First-principles data

According to LDA, cubic Cu2 Nb1 (Fd-3m) (remark: doubtful: a missing or small moment may come from starting with too little spin, or none) has a magnetic moment of 0.00 μB/atom.
According to LC-ωPBE, monoclinic Gd2 K1 Rb1 S2 Se2 (P2/m) (1 + 1 superlattice) has a magnetic moment of 1.75 μB/atom.
At the LDA level, orthorhombic Co1 Mn2 Ni1 Si2 (Pmc2_1) (1 + 1 superlattice) shows a magnetic moment of 0.98 μB/atom.
According to HSE12, half-Heusler TmPtSb (remark: doubtful: the run may have ended in a false, metastable or unconverged electronic or spin state) has a magnetic moment of 0.65 μB/atom.
According to vdW-DF-cx, orthorhombic Ag1 Co4 Ni1 (Amm2) has a magnetic moment of 1.19 μB/atom.
At the PBEsol level, V2SiGeO4 (R-3m) (2 + 2 superlattice) (remark: doubtful: it relaxed to a cell whose proportions differ from the given one's by over 8%) shows a magnetic moment of 0.07 μB/atom.
According to PBEsol, trigonal Ce1 Cu2 La1 Si2 (P-3m1) (1 + 1 superlattice) has a magnetic moment of 0.11 μB/atom.
At the PBEsol+SOC level, SmInSe2 (R-3m) shows a magnetic moment of 1.34 μB/atom.
At the HSE06 level, trigonal manganese disulphide (P-3m1) shows a magnetic moment of 1.00 μB/atom.
According to PBEsol, Mg2RuIrZn2 (Cm) (2 + 2 superlattice) has a magnetic moment of 0.08 μB/atom.
At the r²SCAN level, tetragonal Co1 Mn2 Rh1 Zn4 (P4/mmm) (2 + 2 superlattice) shows a magnetic moment of 1.19 μB/atom.
At the LDA (VWN) level, rhombohedral Co1 Ru3 Sc2 (R-3m) shows a magnetic moment of 0.07 μB/atom.